First-principles data

Crystal; Case; Theory; Remark; Result
β-phase Si3N4 (10-10) surface with areal densities of 4.5 NH2/nm² and 4.5 NH/nm²; "band of the Si-N stretch of NH2 bonded to Si (mixed with the motion of the slab's own bonds; 3 modes per cell), 1.3 nm² cell"; rev-vdW-DF2; -; average length of the stretching bonds 1.742 angstrom
fluorinated monoclinic HfO2(-111), with 18.3 F per nm²; "band of the Hf-F stretch of F bonded to three Hf (mixed with the skeletal bend at Hf bonded to five F and four O; skeletal bend at Hf bonded to four F and three O; 5 modes per cell), 1.3 nm² cell"; PBEsol; -; average length of the stretching bonds 2.208 angstrom
amorphous SiO2 slab bearing 4.1 OH per square nanometer of surface; band of the antisymmetric C-H stretch of CH3 bonded to Si (6 modes per cell) at the reacting site after the step O-H* + SiMe3Cl → O-SiMe3* + HCl, 1.5 nm² cell; r²SCAN+rVV10; "one small patch, and a learned potential made the glass; the product may have lower forms"; "average length of the stretching bonds 1.095 angstrom; Cartesian IFC between the bonded atoms in the bond direction 30.0 eV/Å²"
amorphous Al2O3 with a surface fluorine concentration of 7.2 at./nm²; "band of the Al-F stretch of F bonded to Al (the higher in wavenumber of 2 such; one mode per cell), 1.1 nm² cell"; r²SCAN+rVV10; one small patch, and a learned potential made the glass; "average length of the stretching bonds 1.633 angstrom; Cartesian IFC between the bonded atoms in the bond direction 29.8 eV/Å²"
Si(001)-2×1 surface without adsorbates; "band of the Si-B stretch of BH2 bonded to Si (mixed with the motion of the slab's own bonds; one mode per cell) at the reacting site after the step BH3(g) → BH2* + H* (at the two atoms of one dimer (bare Si and bare Si)), 2.4 nm² cell"; rev-vdW-DF2; the product may have lower forms; average length of the stretching bonds 1.948 angstrom
clean (0001) surface of ruthenium; "band of the Ru-C stretch of CH bonded to two C and Ru (mixed with the Ru-N stretch of NH bonded to C and Ru; the lower in wavenumber of 2 such; one mode per cell) at the reacting site after the step aniline → NHPh* + H* (aniline dissociates at a bond to H), 1.0 nm² cell"; PBEsol; the product may have lower forms; average length of the stretching bonds 2.130 angstrom
AlN(10-10), with one NH2 on each top Al and one H on each top N; band of the symmetric N-H stretch of weakly hydrogen-bonded NH2 bonded to Al (6 modes per cell), 0.9 nm² cell; r²SCAN+rVV10; -; "average length of the stretching bonds 1.016 angstrom; Cartesian IFC between the bonded atoms in the bond direction 40.3 eV/Å²; hydrogen-bonded H···N separation 2.23 angstrom"
fluorinated wurtzite ZnO(10-10), with 11.9 F per nm²; "band of the antisymmetric Zn-F stretch of F bonded to two Zn (mixed with the skeletal bend at Zn bonded to two F and two O; skeletal bend at Zn bonded to four F and O; the higher in wavenumber of 2 such; 8 modes per cell), 1.3 nm² cell"; r²SCAN+rVV10; -; "average length of the stretching bonds 1.935 angstrom; Cartesian IFC between the bonded atoms in the bond direction 7.0 eV/Å²; contribution of the assigned motion to the band 52 %"
clean Si0.25Ge0.75(001)-2×1; band of the symmetric Si-H stretch of SiH2 bonded to two Si (one mode per cell) at the reacting site after the step Si2H6(g) → Si2H5* + H* (at the two atoms of one dimer (bare Si and bare Si)), 2.5 nm² cell; PBEsol; the product may have lower forms; average length of the stretching bonds 1.505 angstrom